Simulation summary

formula & space group & system & measured & theory & remark & result \\
\hline
BSi$_{2}$As & #122 & +0.75% biaxial strain in the (001) plane & - & HSE & - & unit cell dimension a 5.114 Å; cell parameter along the c axis 9.981 Å; crystallographic density D$_{x}$ 3.611 g/cc; mean nearest-neighbor separation 2.120 Å; distance from arsenic to the closest atom in its first coordination shell 2.395 Å; longest As–neighbour distance in the first coordination sphere 2.395 Å \\
ZnBeS$_{2}$ & #115 & -1.5% uniaxial strain along [001] & - & LAK & - & atomic volume 17.3 Å3/atom \\
wurtzite SiGe & #186 & - & - & GFN1-xTB (tight binding) & - & atomic volume 23.2 Å3/atom \\
BaO & P63mc & - & BaO (Fm-3m): refractive index = 1.98 (at 589 nm, made by fusion) & HSE06+BSE & - & n(589 nm) with excitonic effects 2.074 \\
SrPd2GaP & I4mm & - & - & GGA-PBEsol & - & atomic volume 18.3 Å3/atom \\
Al$_{2}$AuBaGe & #107 & - & - & GGA-PBEsol & - & DOS within ~0.2 eV of E$_{F}$ 0.304 states/eV per atom; polycrystalline shear modulus in the Voigt-Reuss-Hill approximation 40.43 GPa; E$_{Hill}$ 102.0 GPa; C$_{11}$ 110.6 GPa; C$_{12}$ 51.92 GPa; C$_{13}$ 51.57 GPa \\
Ti$_{3}$Sr$_{2}$BaO$_{9}$ & #123 & - & - & GGA-PBEsol & - & lowest zone-center optical phonon frequency (negative if imaginary) -122.9 cm^-1 \\
In$_{4}$BPSb$_{4}$ & #160 & - & - & SevenNet-l3i5 (machine-learned potential) & - & polycrystalline shear modulus in the Voigt-Reuss-Hill approximation 6.10 GPa; E$_{Hill}$ 17.35 GPa; C$_{11}$ 37.58 GPa; C$_{12}$ 35.48 GPa; C$_{13}$ 28.66 GPa; C$_{33}$ 90.09 GPa \\
TiSnSe$_{2}$Te$_{2}$ & #156 & - & - & HSE06+D3(BJ) & - & DOS within ~0.2 eV of E$_{F}$ 0.178 states/eV per atom; polycrystalline shear modulus in the Voigt-Reuss-Hill approximation 20.52 GPa; E$_{Hill}$ 52.65 GPa; C$_{11}$ 93.97 GPa; C$_{12}$ 28.02 GPa; C$_{13}$ 21.17 GPa \\
AlCuSr$_{2}$ & #160 & - & - & HISS+SOC & - & calculated bandgap 0.00 eV \\
Ag$_{2}$Cs$_{2}$SeTe & #187 & - & - & r²SCAN & - & crystallographic density D$_{x}$ 5.406 g/cc; mean nearest-neighbor separation 3.082 Å; unit cell dimension a 4.728 Å; cell parameter along the c axis 10.92 Å; mean Cs-site bond distance (CN = 12) 3.861 Å \\
In$_{2}$ZnGeN$_{4}$ & #121 & - & - & DFT-LDA & - & atomic volume 13.1 Å3/atom \\
CdZn3S4 & Amm2 & +1.6% biaxial strain in the (001) plane & - & DFT-LDA & - & atomic volume 20.1 Å3/atom \\
Al$_{2}$Bi$_{2}$BaO$_{7}$ & #155 & -1.5% biaxial strain in the (0001) plane & - & r²SCAN & - & E$_{strained}$ − E$_{unstrained}$ 3.585 meV per atom; average in-plane stress (tensile positive) -2.175 GPa \\
Ba$_{2}$N (dibarium nitride) & #129 & - & - & GGA-PBEsol & - & crystallographic density D$_{x}$ 3.747 g/cc; unit cell dimension a 5.045 Å; cell parameter along the c axis 10.05 Å \\
Zr$_{2}$N$_{2}$Se & #194 & -1% biaxial strain in the (0001) plane & - & GGA-PBEsol & - & atomic volume 14.8 Å3/atom \\
SrRhGa & P4/nmm & +1.5% biaxial strain in the (001) plane & - & GGA-PBEsol & - & atomic volume 23.5 Å3/atom \\
cubic diamond (carbon) & - & +1.2% biaxial strain in the (110) plane & - & AIREBO (force field) & - & E$_{strained}$ − E$_{unstrained}$ 6.646 meV per atom; average in-plane stress (tensile positive) 15.26 GPa \\
GaAuTeSe & #24 & - & - & HSE & - & formation enthalpy -0.36 eV per atom \\
Cr$_{3}$Rb$_{3}$Se$_{5}$S & #8 & - & - & r²SCAN & - & atomic volume 24.3 Å3/atom \\
ScKS$_{2}$ & #164 & - & - & PET-OMat-S+D3(BJ) (machine-learned potential) & - & bulk elastic modulus 53 GPa \\
TiZrHfBa$_{3}$O$_{9}$ & #156 & - & - & r2SCAN+D3(BJ)-ATM & - & formation enthalpy -3.59 eV per atom \\
AuBiOSe & #67 & on the lattice of YAuOSe & - & rev-vdW-DF2 & - & DOS within ~0.2 eV of E$_{F}$ 0.030 states/eV per atom \\
Y$_{4}$CS$_{3}$ & #139 & - & - & r²SCAN & - & ab-plane electron-phonon resistivity at 300 K 24.13 μΩ-cm; c-axis ρ$_{e}$-ph at 300 K 33.44 μΩ-cm; λ 0.469; electronic mean free path at T = 300 K 6.633 nm \\
AgCu2Al4 & I4/mmm & on the lattice of RhCu2Al4 & - & r²SCAN & - & mean nearest-neighbor separation 2.542 Å; mean Ag-site bond distance (CN = 8) 2.542 Å \\
Y2SiSe & R-3m & - & - & r²SCAN & doubtful & intrinsic resistivity at 300 K 33.9 μΩ-cm \\
Zn$_{4}$Sr$_{2}$Ba$_{2}$Si$_{3}$Ge & #107 & - & - & HSE & - & atomic volume 24.8 Å3/atom \\
TaSc$_{2}$LiO$_{6}$ & #146 & - & - & optPBE-vdW & - & polycrystalline shear modulus in the Voigt-Reuss-Hill approximation 61.90 GPa; E$_{Hill}$ 156.6 GPa; C$_{11}$ 233.5 GPa; C$_{12}$ 99.77 GPa; C$_{13}$ 49.48 GPa \\
Al$_{2}$Ru$_{4}$NbTi & #25 & - & - & r²SCAN & - & atomic volume 14.6 Å3/atom \\
RbCsSbF$_{5}$ & #38 & +1.6% biaxial strain in the (100) plane & - & r²SCAN & - & unit cell dimension a 6.873 Å; lattice parameter b 6.662 Å; cell parameter along the c axis 14.38 Å; crystallographic density D$_{x}$ 4.388 g/cc; mean nearest-neighbor separation 2.277 Å; distance from rubidium to the closest atom in its first coordination shell 2.786 Å \\
AlCu$_{3}$ & #139 & on the lattice of Co3Al & - & r²SCAN & - & DOS within ~0.2 eV of E$_{F}$ 0.245 states/eV per atom; average electron speed at the Fermi level 12.47 10⁵ m/s \\
Ti2HfMo2 & R-3m & - & - & r2SCAN+SOC & - & DOS within ~0.2 eV of E$_{F}$ 1.080 states/eV per atom \\